SnGe2SiO8 [Imm2]
functional: HSE06@PBE
calculated band-gap energy: 3.63 eV

CsRbLiInCl6 [F-43m]
functional: revPBE
calculated band-gap energy: 2.93 eV

TaNbRu2(110) [P4/mmm], slab thickness = 6.4 Å
functional: GGA-PBEsol
calculated band-gap energy: 0.00 eV

In3AlGa2N6 [P31m]
functional: HSE06@PBE
calculated band-gap energy: 1.47 eV

SnPtS2Se2 [P2/m], sheet, 2 layers
functional: rev-vdW-DF2
calculated band-gap energy: 1.02 eV

Ge2BiSbTe4Se [Cm]
functional: HSEsol
calculated band-gap energy: 0.24 eV

h-magnesium oxide(0001) [P6_3/mmc], slab thickness = 6.3 Å
functional: GGA-PBEsol
calculated band-gap energy: 3.24 eV
experimental value: bulk MgO (rock-salt, Fm-3m): band gap 7.8 eV (approximate)

aluminum nitride, (10-10)-oriented film, ~14 Å thick
functional: PBE0@PBE
calculated band-gap energy: 4.66 eV

Ga2AlAsSb2 [Imm2], (100) surface, 8.6 Å film
functional: HSE06@PBE
calculated band-gap energy: 1.08 eV

Zn5SSe2Te2 [Cm]
functional: DFT-LDA
calculated band-gap energy: 0.68 eV

Sn4S7Se [P3m1]
functional: HSE06 hybrid DFT
calculated band-gap energy: 1.49 eV

tetragonal tungsten disilicide(110), slab thickness = 6.8 Å
functional: GGA-PBE
calculated band-gap energy: 0.00 eV
experimental value: WSi2 (hexagonal, P6222): band gap 0.4 eV (film, from temperature dependence of resistivity, resistivity versus temperature)